compound  symmetry  theory  magnetic moment [μB/atom]
MgGa2Te2Br2  P3m1  r²SCAN+rVV10  0.0
CsAgBr3  C2221  DFT-r2SCAN  0.0
LiSr4Al3N6  Im-3m  DFT-r2SCAN  0.0
NaGdSe2  R-3m  r²SCAN+rVV10  0.0
WReCo2Si2  Imm2  DFT-r2SCAN  0.0
Mn2In4O9  Cm  r²SCAN+U  0.0
NaFeCl4  Cmcm  r²SCAN+rVV10  0.0
GdPtCuZn3  R3m  r²SCAN+rVV10  0.0
K3BP2  C2/c  r²SCAN+rVV10  0.0
Fe2As  Amm2  DFT-r2SCAN  0.6
C15 CaPt2  Fd-3m  DFT-PBE  0.0
Ni6Zn2B  P-3m1  DFT-r2SCAN  0.0
PbHfS3  Pnma  DFT-PBE  0.0
Tl2PtCl6  Fm-3m  r²SCAN+rVV10  0.0
ZrBr  R3m  DFT-PBE  0.1
LaIrZn  P-62m  DFT-r2SCAN  0.0